First-principles data

Compound, Case, Functional, Mean B–O distance (defect B to 3 O neighbours) [angstrom], d(O–O) at the defect [angstrom]
alpha-quartz SiO2, "B substituting for Si adjacent to Mg substituting for Si, q = 0, point group C1", PBEsol at r2SCAN's lattice, 1.370, 1.342